First-principles data

- C2Hg2N2Tl2Zr5 (P-3m1), (0001) surface plane: r2SCAN (remark: on (0001), nearest to Hg and Tl) ΔE‡_diss from H2(g) (r²SCAN) 1.61 eV, r²SCAN transition state energy for dissociative chemisorption of H2 1.61 eV
- GeTe5Y6 (P-3m1), (01-14) surface plane: r2SCAN (remark: on (01−14), next to Ge and Y) ΔE‡_diss from H2(g) (r²SCAN) 0.46 eV, ΔE‡_diss(H2*, r²SCAN) 0.65 eV, r²SCAN transition state energy for dissociative chemisorption of H2 0.46 eV, dissociative chemisorption energy of H2 with fragments on neighbouring sites at the r²SCAN level 0.30 eV
- Cu2GeRh2Zn2 (I4/mmm), (110) surface plane: r2SCAN (remark: on (110), with the saddle 0.46 eV below the gas) ΔE‡_diss from H2(g) (r²SCAN) 0 eV
- BNNiTh (P4/nmm), (001) surface plane: r2SCAN (remark: on (001), next to N and Th) ΔE‡_diss from H2(g) (r²SCAN) 0.59 eV, r²SCAN transition state energy for dissociative chemisorption of H2 0.59 eV, dissociative chemisorption energy of H2 with fragments on neighbouring sites at the r²SCAN level 0.52 eV
- GeHfSi (Cmcm), (010) surface plane: r2SCAN (remark: on (010), next to Ge and Hf) ΔE‡_diss from H2(g) (r²SCAN) 0.7 eV, r²SCAN transition state energy for dissociative chemisorption of H2 0.70 eV, dissociative chemisorption energy of H2 with fragments on neighbouring sites at the r²SCAN level 0.64 eV
- Ge2RhY (Cmcm), (131) surface plane: r2SCAN (remark: on (131), nearest to Rh) ΔE‡_diss from H2(g) (r²SCAN) 0.13 eV
- N2SrTi (P4/nmm), (001) surface plane: r2SCAN (remark: on (001), nearest to N and Sr) ΔE‡_diss from H2(g) (r²SCAN) 0.07 eV, r²SCAN transition state energy for dissociative chemisorption of H2 0.07 eV
- Li7NiSn3 (R3m), (11-20) surface plane: r2SCAN (remark: on (11−20), nearest to Ni) ΔE‡_diss from H2(g) (r²SCAN) 0.09 eV
- As24Ga22ZnZr (I-4m2), (116) surface plane: r2SCAN (remark: on the ZrZnGa10As12 side of (116), with the saddle 0.11 eV below the gas) ΔE‡_diss from H2(g) (r²SCAN) 0 eV
- orthorhombic Cu2GeSe3 (Imm2), (010) surface: r2SCAN (remark: on (010), nearest to Se) ΔE‡_diss from H2(g) (r²SCAN) 1.62 eV, r²SCAN transition state energy for dissociative chemisorption of H2 1.62 eV
- AgAlS2 (Pna2_1), (120) surface plane: r2SCAN (remark: on (120), next to Al and S) ΔE‡_diss from H2(g) (r²SCAN) 0.67 eV, ΔE‡_diss(H2*, r²SCAN) 0.76 eV, r²SCAN transition state energy for dissociative chemisorption of H2 0.67 eV, dissociative chemisorption energy of H2 with fragments on neighbouring sites at the r²SCAN level 0.07 eV
- CdLiRhSn (F-43m), (111) surface plane: r2SCAN (remark: on the Cd side of (111), nearest to Rh) ΔE‡_diss from H2(g) (r²SCAN) 0.13 eV, r²SCAN transition state energy for dissociative chemisorption of H2 0.13 eV
- CaLa2ZrO6 (P21/c), (010) surface: r2SCAN (remark: on (010), nearest to O) ΔE‡_diss from H2(g) (r²SCAN) 0.06 eV, ΔE‡_diss(H2*, r²SCAN) 0.20 eV, r²SCAN transition state energy for dissociative chemisorption of H2 0.06 eV
- NiZnAs (F-43m), (210) surface: r2SCAN (remark: on (210), nearest to Ni) ΔE‡_diss from H2(g) (r²SCAN) 0.03 eV
- Nb4S4Ta (R3m), (10-11) surface plane: r2SCAN (remark: on the first side of (10−11), with the saddle 0.45 eV below the gas) ΔE‡_diss from H2(g) (r²SCAN) 0 eV
- SbSeSi4TiZr2 (Amm2), (001) surface plane: r2SCAN (remark: on the first side of (001), next to Se and Zr) ΔE‡_diss from H2(g) (r²SCAN) 2.05 eV, r²SCAN transition state energy for dissociative chemisorption of H2 2.05 eV, dissociative chemisorption energy of H2 with fragments on neighbouring sites at the r²SCAN level 1.77 eV
- GaHf2AsS2 (P-4m2), (001) surface: r2SCAN (remark: on (001), nearest to Hf and S) ΔE‡_diss from H2(g) (r²SCAN) 1.51 eV, r²SCAN transition state energy for dissociative chemisorption of H2 1.51 eV, dissociative chemisorption energy of H2 with fragments on neighbouring sites at the r²SCAN level 1.28 eV
- Ho3CoI3 (P21/m), (001) surface: r2SCAN (remark: on (001), next to Ho) ΔE‡_diss from H2(g) (r²SCAN) 0.69 eV
- AlGa3Ni3 (R3m), (01-15) surface plane: r2SCAN (remark: on the first side of (01−15), nearest to Ni) ΔE‡_diss from H2(g) (r²SCAN) 0.05 eV
- Mg2RhAuSb2 (I-42d), (112) surface: r2SCAN (remark: on the Mg side of (112), nearest to Rh) ΔE‡_diss from H2(g) (r²SCAN) 0.13 eV, r²SCAN transition state energy for dissociative chemisorption of H2 0.13 eV
- Ba2IP (R-3m), (10-14) surface plane: r2SCAN (remark: on (10−14), next to Ba and P) ΔE‡_diss from H2(g) (r²SCAN) 0.34 eV, ΔE‡_diss(H2*, r²SCAN) 0.42 eV, r²SCAN transition state energy for dissociative chemisorption of H2 0.34 eV, dissociative chemisorption energy of H2 with fragments on neighbouring sites at the r²SCAN level 0.33 eV
- InLi5O4 (Pmmn), (101) surface plane: r2SCAN (remark: on (101), next to Li and O) ΔE‡_diss from H2(g) (r²SCAN) 0.27 eV, ΔE‡_diss(H2*, r²SCAN) 0.38 eV, r²SCAN transition state energy for dissociative chemisorption of H2 0.27 eV, dissociative chemisorption energy of H2 with fragments on neighbouring sites at the r²SCAN level -0.46 eV
- Ba2LaO6Re (C2/m), (112) surface plane: r2SCAN (remark: on (112), with the saddle 0.01 eV below the gas) ΔE‡_diss from H2(g) (r²SCAN) 0 eV
- GeSiZr (Cmcm), (010) surface plane: r2SCAN (remark: on (010), next to Ge and Zr) ΔE‡_diss from H2(g) (r²SCAN) 0.74 eV, r²SCAN transition state energy for dissociative chemisorption of H2 0.74 eV, dissociative chemisorption energy of H2 with fragments on neighbouring sites at the r²SCAN level 0.64 eV